Task: estimate the PBEsol result for MnFeNiO4 (Imma) (at 7.5 GPa).
Answer: net magnetic moment μ 0.14 μB per atom